Calculated properties

A Ga atom (bonded to 4 O; 3.39 Å from the defect) at an O vacancy (charge +2; the missing O was bonded to 2 In, 1 Ga and 1 Zn; nearest metals In at 2.4 Å, In at 2.5 Å, Zn at 2.5 Å, Ga at 2.9 Å and Ga at 3.4 Å) in a-InGaZnO4 model prepared by cooling at 3 K/ps was studied in LAK on r2SCAN geometries (remark: such values missed their lab check; a learned potential made the glass), where its C_Q(⁷¹Ga) equals 15.6 MHz.